Simulation summary

Compound; Case; Method; Remark; s-orbital spin population in the atom's PAW sphere [electrons]; p contribution to the atom's net spin in its projector augmented-wave (PAW) sphere [electrons]; l = 2 spin population in the atom's PAW augmentation sphere [electrons]
a-InGaZnO4 (cooling rate 3 K/ps); "Ga atom (neighbours O at 1.83, 1.91, 1.91, 1.99 and 2.13 Å; H at 2.13 Å; nearest metal Ga at 2.89 Å; 2.13 Å from the defect) at interstitial H (charge 0; as H on metal; nearest metals In at 2.0 Å, Ga at 2.1 Å, Ga at 2.7 Å, Ga at 2.7 Å and In at 2.8 Å)"; HSE06 on r2SCAN geometries; "a learned potential made the glass; the structure isn't a minimum in HSE06; this form is never the stable one in HSE06"; -0.004; -0.004; 0.007